{"formula": "Ti2NBr", "sg": "#187", "xc": "GGA-PBE", "stiffness matrix element C13 [GPa]": 47.18, "stiffness matrix element C33 [GPa]": 267.6, "stiffness matrix element C44 [GPa]": 62.44, "Poisson's ratio (Voigt–Reuss–Hill average)": 0.220, "v_L (polycrystal) [km/s]": 6.495, "transverse sound velocity v_t of the polycrystalline aggregate [km/s]": 3.894}
{"formula": "Mg2CdZnO4", "sg": "P3m1", "xc": "LDA", "stiffness matrix element C13 [GPa]": 102.3, "stiffness matrix element C33 [GPa]": 199.7, "stiffness matrix element C44 [GPa]": 30.82}
{"formula": "TaSiC2", "sg": "#156", "xc": "GGA-PBE", "stiffness matrix element C13 [GPa]": 109.6, "stiffness matrix element C33 [GPa]": 379.2, "stiffness matrix element C44 [GPa]": 70.98, "Poisson's ratio (Voigt–Reuss–Hill average)": 0.281, "v_L (polycrystal) [km/s]": 6.536, "transverse sound velocity v_t of the polycrystalline aggregate [km/s]": 3.605}
{"formula": "intermetallic Cu2CdSn", "sg": "#187", "xc": "GGA-PBE", "stiffness matrix element C13 [GPa]": 58.95, "stiffness matrix element C33 [GPa]": 114.8, "stiffness matrix element C44 [GPa]": 23.48, "Poisson's ratio (Voigt–Reuss–Hill average)": 0.412, "v_L (polycrystal) [km/s]": 3.432, "transverse sound velocity v_t of the polycrystalline aggregate [km/s]": 1.329}
{"formula": "lithium cadmium phosphide (Li4CdP2)", "sg": "#166", "xc": "BLYP", "stiffness matrix element C13 [GPa]": 8.24, "stiffness matrix element C33 [GPa]": 87.07, "stiffness matrix element C44 [GPa]": 8.68, "Poisson's ratio (Voigt–Reuss–Hill average)": 0.251}
{"formula": "ZnSnSSe", "sg": "#160", "xc": "rev-vdW-DF2", "stiffness matrix element C13 [GPa]": 11.49, "stiffness matrix element C33 [GPa]": 28.51, "stiffness matrix element C44 [GPa]": 4.45, "Poisson's ratio (Voigt–Reuss–Hill average)": 0.306}
{"formula": "magnesium cadmium tin oxide (MgCdSn2O6)", "sg": "#146", "xc": "GGA-PBEsol", "stiffness matrix element C13 [GPa]": 84.45, "stiffness matrix element C33 [GPa]": 186.6, "stiffness matrix element C44 [GPa]": 48.90, "Poisson's ratio (Voigt–Reuss–Hill average)": 0.315}
{"formula": "TiZrPbSnO6", "sg": "#160", "xc": "GGA-PBEsol", "stiffness matrix element C13 [GPa]": 74.93, "stiffness matrix element C33 [GPa]": 194.4, "stiffness matrix element C44 [GPa]": 26.17, "Poisson's ratio (Voigt–Reuss–Hill average)": 0.355, "v_L (polycrystal) [km/s]": 5.166, "transverse sound velocity v_t of the polycrystalline aggregate [km/s]": 2.449}
{"formula": "Al3In2P3As2", "sg": "#160", "xc": "GGA-PBEsol", "stiffness matrix element C13 [GPa]": 39.78, "stiffness matrix element C33 [GPa]": 138.0, "stiffness matrix element C44 [GPa]": 31.96, "Poisson's ratio (Voigt–Reuss–Hill average)": 0.283, "empirical Vickers hardness estimate [GPa]": 5.557, "v_L (polycrystal) [km/s]": 5.555}
{"formula": "lithium silver copper antimonide (Li4AgCuSb2)", "sg": "#160", "xc": "GGA-PBE", "stiffness matrix element C13 [GPa]": 15.57, "stiffness matrix element C33 [GPa]": 120.4, "stiffness matrix element C44 [GPa]": 23.11}
{"formula": "GaInSSe", "sg": "#160", "xc": "PBE+D3(BJ)", "stiffness matrix element C13 [GPa]": 12.05, "stiffness matrix element C33 [GPa]": 37.01, "stiffness matrix element C44 [GPa]": 11.02}